Calculated properties

Within r2SCAN+rVV10, I4/mmm Gd2BiO2(001) on F-43m CdSe(100) is found to have a shortest film–substrate distance of 2.94 Å and an interface dipole barrier of 0.0305 eV.

Within r2SCAN+rVV10, orthorhombic ScAlN$_2$(010) [wurtzite (10-10)] on a chalcopyrite MgGeP$_2$(001) substrate is found to have a work of interfacial separation of 1.65 J/m2, a shortest film–substrate distance of 1.74 Å and an interface dipole barrier of -2.79 eV.

Within r2SCAN, orthorhombic Sc$_7$Si$_2$Te$_2$ (space group Imm2) (substrate: Mg(0001)) is found to have a strain ε at the optimal simple lattice match with Mg(0001) of 20.6 % and a minimum coincidence cell area A$_{min}$ on Mg(0001) (misfit ≤ 2%) of 210 Å².

Within r2SCAN+rVV10, Pm-3n W(100) on Fm-3m TaN(100) is found to have a work of interfacial separation of 3.80 J/m2, a shortest film–substrate distance of 2.12 Å and a contact potential difference of 2.09 eV.

Im-3m Nb(110) on F-43m NbFeSb(110) was studied in r2SCAN+rVV10, where its shortest film–substrate distance equals 2.54 Å and its interface dipole barrier equals 0.627 eV.

Within r2SCAN+rVV10, hexagonal YSi$_2$(10$\bar{1}$0) on an orthorhombic Ag$_2$SO$_4$(011) substrate is found to have a shortest film–substrate distance of 2.09 Å and an interface dipole barrier of -0.835 eV.

Within r2SCAN+rVV10, two-layer CdC$_4$N$_2$H$_4$Cl$_2$ is found to have an interlayer separation energy of 0.321 J/m2, an interfacial shear stiffness of 16.7 GPa/nm and a z$_{min}$(upper-layer nuclei) − z$_{max}$(lower-layer nuclei) of 1.96 Å.

Within HSE06+SOC, Zn0.5Mg0.5S0.4375Se0.1875Te0.375/Zn0.5625Cd0.4375Se on Zn0.5Mg0.5S0.4375Se0.1875Te0.375(110) is found to have an electron barrier from the first layer into the second layer of -0.710 eV, a hole barrier from the first layer into the second layer of 0.0345 eV, a theoretical bandgap of the first layer of 2.48 eV and a theoretical bandgap of the second layer of 1.80 eV.

BiTeCl/WSi$_2$N$_4$ bilayer was studied in HSE06 with r2SCAN's spin-orbit shift (remark: unreliable, as it has next to no gap), where its theoretical bandgap of the bottom layer equals 2.73 eV and its theoretical bandgap of the top layer equals 1.54 eV.

Within r2SCAN+rVV10, YOI on MoSeTe is found to have an areal binding energy of 13.2 meV/Å^2, a separation between the two sheets of 3.91 Å and an interfacial dipole step ΔV of -0.0776 eV.

Within r2SCAN+rVV10 with HSE06 band edges, the cubic CdF$_2$(111)/tetragonal AgGaS$_2$(110) interface is found to have a hole barrier from the film into the substrate of -3.60 eV and an electron barrier from the substrate into the film of -0.645 eV.

trigonal Er$_2$O$_2$Se(0001) on a tetragonal HgI$_2$(001) substrate was studied in r2SCAN+rVV10, where its work of interfacial separation equals 0.250 J/m2, its shortest film–substrate distance equals 3.30 Å and its interface dipole barrier equals 0.0701 eV.